Calculated properties

Within learned potential, on a structure that it relaxed and DFT didn't, a (10-14) slab of Hf2CN in R-3m is found to have an E_ads of CO (MLIP energy and geometry, no DFT relaxation) of -0.61 eV.
Within learned potential, on a structure that it relaxed and DFT didn't, a (310) slab of thiospinel MnSc2S4 is found to have an E_ads of CO (MLIP energy and geometry, no DFT relaxation) of -0.62 eV, an E_ads of H2O (MLIP energy and geometry, no DFT relaxation) of -1.33 eV and a CO adsorption energy minus H2O adsorption energy from a machine learning potential on its own optimised structure without DFT reoptimisation of 0.71 eV.
Within learned potential, on a structure that it relaxed and DFT didn't, a (01-18) slab of Zr4CN3 in R-3m is found to have an E_ads of CO (MLIP energy and geometry, no DFT relaxation) of -0.63 eV.
The (11-22) surface of Y2ZrN3 in P-3m1 was studied in learned potential, on a structure that it relaxed and DFT didn't, where its E_ads of CO (MLIP energy and geometry, no DFT relaxation) equals -2.03 eV.
Within learned potential, on a structure that it relaxed and DFT didn't, a (100) slab of Ti10Ga3Sb3 in Fmm2 is found to have an E_ads of CO (MLIP energy and geometry, no DFT relaxation) of -2.33 eV.
Within learned potential, on a structure that it relaxed and DFT didn't, a (100) slab of AgZnAl in Amm2 is found to have an E_ads of CO (MLIP energy and geometry, no DFT relaxation) of -0.13 eV.
A (001) slab of MnPd5S in P4/mmm was studied in learned potential, on a structure that it relaxed and DFT didn't, where its E_ads of CO (MLIP energy and geometry, no DFT relaxation) equals -1.09 eV.